DFT results

rev-vdW-DF2 run on reaction Rh(acac)(cod)* → Rh(cod)* + acac* on Rh(111) precovered with 4.5 C2H5 per nm², 1.57 nm² cell, acac: acetylacetonate, cod: 1,5-cyclooctadiene (remark: this method missed its lab check on clean surfaces' barriers; the barrier may be too high, as the path starts above the reactants' lowest state; it binds differently on the clean surface; the clean surface's value is doubtful) finished: ΔΔE_TS (covered − clean, each vs. gas phase) = 2.96 eV
optB88-vdW//rev-vdW-DF2 run on the reaction CH3OH* → CH2OH* + H* on Ru(10-15) precovered with 1.8 (Cp) per nm², 1.69 nm² cell (remark: the same calculation in rev-vdW-DF2 missed its lab check on clean surfaces' barriers; the barrier may be too high, as the path starts above the reactants' lowest state; the clean surface's cell may differ in width) finished: ΔΔE_TS (covered − clean, each vs. gas phase) = 0.46 eV
optB88-vdW//rev-vdW-DF2 run on reaction Mo((CH3)3CN)2Cl2* → Mo((CH3)3CN)2Cl* + Cl* on Mo(110) precovered with 5.7 CH3 per nm², supercell area of 1.75 nm² (remark: the same calculation in rev-vdW-DF2 missed its lab check on clean surfaces' barriers; the saddle has no imaginary mode on a rigid slab; the clean surface's value is doubtful) finished: ΔΔE_TS (covered − clean, each vs. gas phase) = 2.73 eV
rev-vdW-DF2 run on reaction (CH3)2NNH2* → N(CH3)2* + NH2* on Ir(111) precovered with 2.5 Me-amd per nm², 1.61 nm² cell, Me-amd: N,N'-dimethylacetamidinate (remark: this method missed its lab check on clean surfaces' barriers; the clean surface's cell may differ in width) finished: ΔΔE_TS (covered − clean, each vs. gas phase) = 0.82 eV
optB88-vdW//rev-vdW-DF2 run on dissociation of adsorbed SiH3N(CH3)2 into adsorbed SiH2N(CH3)2 and H on the Si-terminated C54-TiSi2(111) surface precovered with 4.4 CH3CH(CH3)O/nm², supercell area of 1.36 nm² (remark: the same calculation in rev-vdW-DF2 missed its lab check on clean surfaces' barriers; the layer has a lower arrangement that the search missed; the surface itself rearranges; counts from the reactant's rearranged layer; the top may be too high, as its layer is in a higher form than the reactant's; the search may have missed a lower arrangement of the layer; it binds differently on the clean surface) finished: ΔΔE_TS (covered − clean, each vs. gas phase) = 2.20 eV
r²SCAN+rVV10//rev-vdW-DF2 run on surface reaction Nb(CH3)3Cl2(a) → Nb(CH3)2Cl2(a) + CH3(a) on Si-terminated NbSi2(10-12) with Cl preadsorbed at 7.8 atoms nm⁻², supercell area of 1.53 nm² (remark: the same calculation in rev-vdW-DF2 missed its lab check on clean surfaces' barriers; the layer has a lower arrangement that the search missed; the surface itself rearranges; DFT didn't follow the whole path; it binds differently on the clean surface) finished: ΔΔE_TS (covered − clean, each vs. gas phase) = 1.61 eV
r²SCAN+rVV10//rev-vdW-DF2 run on SiH3CH3(a) → SiH2CH3(a) + H(a) on Si-terminated CoSi2(111) predosed to a coverage of 9.9 Cl atoms/nm², supercell area of 1.12 nm² (remark: the same calculation in rev-vdW-DF2 missed its lab check on clean surfaces' barriers; the layer has a lower arrangement that the search missed; the surface itself rearranges; the layer rearranges into a higher form than its reference, and a lower one may exist; may include a further rebuilding of the surface; it binds differently on the clean surface) finished: ΔΔE_TS (covered − clean, each vs. gas phase) = 2.13 eV
RPBE//rev-vdW-DF2 run on elementary step SiH4* → SiH3* + H* on CoSi(100) (Co/Si termination, PF3 precoverage 4.3 nm⁻²), supercell area of 1.17 nm² (remark: the clean surface's value is doubtful) finished: ΔΔE_TS (covered − clean, each vs. gas phase) = 0.38 eV
rev-vdW-DF2 run on the reaction TaBr5* → TaBr4* + Br* on Si-terminated TaSi2(10-12) precovered with 6.5 Br per nm², 1.53 nm² cell (remark: this method missed its lab check on clean surfaces' barriers; the clean surface was searched harder than the layer; only an estimate, as no saddle converged; it binds differently on the clean surface) finished: ΔΔE_TS (covered − clean, each vs. gas phase) = 2.94 eV
rev-vdW-DF2 run on SiH3Cl* → SiH2Cl* + H* step on NiSi(111) with Ni/Si termination and a dmap precoverage of 1.9 nm⁻², 1.54 nm² cell, dmap: 1-dimethylamino-2-propoxide (remark: this method missed its lab check on clean surfaces' barriers; the layer has a lower arrangement that the search missed; it binds differently on the clean surface; the clean surface's cell may differ in width; the clean surface's value is doubtful) finished: ΔΔE_TS (covered − clean, each vs. gas phase) = -0.33 eV
r²SCAN+rVV10//rev-vdW-DF2 run on the reaction SiCl4* → SiCl3* + Cl* on Si-terminated tetragonal MoSi2(112) precovered with 3.6 (Cp) per nm², 1.65 nm² cell (remark: the same calculation in rev-vdW-DF2 missed its lab check on clean surfaces' barriers; the barrier may be too high, as the path starts above the reactants' lowest state; the layer rearranges into a higher form than its reference, and a lower one may exist; the search may have missed a lower arrangement of the layer; the saddle is mainly another motion than the bond's breaking; the clean surface's cell may differ in width) finished: ΔΔE_TS (covered − clean, each vs. gas phase) = 1.84 eV